First-principles data

compound & method & result \\
\hline
Pnma CaMnO3(001) on F-43m AlP(110) & r2SCAN+rVV10 & work of separation per unit area 2.04 J m-2; shortest interatomic distance across the interface 1.76 angstrom; potential step due to the interface dipole -0.61 eV \\
orthorhombic nickel diantimonide (010)/orthorhombic platinum silicide (011) & r2SCAN+rVV10 & work of separation per unit area 1.47 J m-2; shortest interatomic distance across the interface 2.22 angstrom; work function difference (NiSb$_2$ minus PtSi) -0.23 eV \\